Calculated properties

* α-cristobalite SiO2(101) with 4.9 Si-H per nm², reaction Si-H* + Mo(PhEt)2 → Si-Mo(PhEt)(PhEt·H)* (Mo(PhEt)2 = bis(ethylbenzene)molybdenum), 1.63 nm² cell: r2SCAN+rVV10 (remark: this method missed its lab check on barriers; a lower path may exist; the saddle may be that of another motion) transition-state energy relative to the adsorbed state 1.78 eV, saddle-point energy relative to the isolated reactants 1.20 eV
* bare Ru(10-10) surface, reaction HfCl4 → HfCl3* + Cl* at a full inhibitor layer of (dimethylamino)trimethylsilane (bound by SiMe3(NMe2) → SiC5H14N* + ½ H2; 2.2 per nm²), less one molecule per cell,, 0.92 nm² cell, gas at 10 Pa: transition-state theory on rev-vdW-DF2//r2SCAN+rVV10 (remark: not checked against measurements; its electronic state is in doubt; r2SCAN+rVV10's magnetism here may be an artefact; the product can fall back, so it assumes a further step that takes 1 s; with estimated vibrations) log10 of the net rate per site in s⁻¹ at 150 °C, ignoring competing reactions 0.7, log10 of the net rate per site in s⁻¹ at 250 °C, ignoring competing reactions 0.7, log10 of the net rate per site in s⁻¹ at 350 °C, ignoring competing reactions 0.7
* (001)-oriented monoclinic HfO2 with an aminated surface of 3.8 NH2 bridges and 3.8 OH bridges per nm², reaction C4H9S* + H* → BuSH at a full inhibitor layer of butanethiol (bound by BuSH + NH2* → C4H9S* + NH3; 3.8 per nm²), 1.06 nm² cell: HSE06-D3(BJ)//r2SCAN+rVV10 (remark: r2SCAN+rVV10 missed its lab check on layers' densities and losses; a lower path may exist; the slab has a lower form) activation energy barrier 1.25 eV
* bare Cu(111) surface, reaction [C6H6N]* + NiCp2 → C5H5* + [C6H6N]Ni(C5H5) (NiCp2 = bis(cyclopentadienyl)nickel) at a full inhibitor layer of aniline (bound by aniline → C6H6N* + ½ H2; 5.4 per nm²), less one molecule per cell,, 1.48 nm² cell: rev-vdW-DF2//r2SCAN+rVV10 (remark: not checked against measurements; a higher saddle may lie on the way; a lower path may exist; an inhibitor lifts off the surface, over an unknown barrier; from a constrained structure, not a true saddle) saddle-point energy relative to the isolated reactants 2.77 eV, transition-state energy relative to the adsorbed state 3.29 eV
* bare W(110) surface, H2 adsorbed on a full inhibitor layer of 1,3-dimethylimidazol-2-ylidene (bound by IMe → C5H7N2* + ½ H2; 3.4 per nm²), 1.48 nm² cell: rev-vdW-DF2//r2SCAN+rVV10 (remark: r2SCAN+rVV10 missed its lab check on layers' densities and losses) adsorption energy for molecular (undissociated) adsorption, negative if favorable -0.05 eV
* MoO2Br2-reacted amorphous MoO3 (4.1 OH/nm², molybdenum native-oxide model), i.e. after O-H* + MoO2Br2 → O-MoO2Br* + HBr, reaction MoO2Br* + H2 → MoHO2* + HBr, 1.46 nm² cell: r2SCAN+rVV10 (remark: one patch of a glass that a learned potential made; the precursor's own reaction is doubtful) length of the new Mo-H bond in the product 1.71 Å
* bare Mo(110) surface, reaction Mo(CO)6 → Mo(CO)5* + CO* at a full inhibitor layer of hexafluoroacetylacetone (enol) (bound by Hhfac → C5HO2F6* + ½ H2; 2.6 per nm²), less one molecule per cell,, 1.54 nm² cell, gas at 10 Pa: transition-state theory on r2SCAN+rVV10 (remark: not checked against measurements; from a constrained structure, not a true saddle; the top may be a constrained point on the way into the layer; with estimated vibrations) log10 of the rate constant of the reverse reaction in s⁻¹ at 250 °C -17.7, log10 of the reaction probability at 250 °C -0.2
* bare TiN(100) slab, reaction [C4H9S]* + MoO2Br2 → Br* + [C4H9S]MoO2Br at a full inhibitor layer of butanethiol (bound by BuSH → C4H9S* + ½ H2; 5.6 per nm²), 1.78 nm² cell, gas at 10 Pa: transition-state theory on rev-vdW-DF2//r2SCAN+rVV10 (remark: not checked against measurements; from a constrained structure, not a true saddle; other bonds change too; the reference layer relaxed to a lower form; the top may be a constrained point on the way into the layer; with estimated vibrations) log10 of the net rate per site in s⁻¹ at 250 °C, ignoring competing reactions -19.0, log10 of the net rate per site in s⁻¹ at 400 °C, ignoring competing reactions -15.2, log10 of the net rate per site in s⁻¹ at 550 °C, ignoring competing reactions -12.7